Simulation summary

Q: What does HSE06 on r2SCAN geometries give for an O atom (bonded to 3 In; 3.43 Å from the defect) at interstitial H (charge -1; as a hydroxyl; nearest metals Ga at 2.5 Å, In at 2.7 Å, In at 2.9 Å, In at 2.9 Å and Zn at 3.0 Å) in a-InGaZnO₄ (remark: such values missed their lab check; a learned potential made the glass; it may ionize in a larger cell; metals trap two of the electrons, and in HSE06 such forms are almost never as stable as charge +1; includes a lasting rearrangement of the glass)?
A: The ¹⁷O quadrupole coupling constant (C_Q) is 5.09 MHz.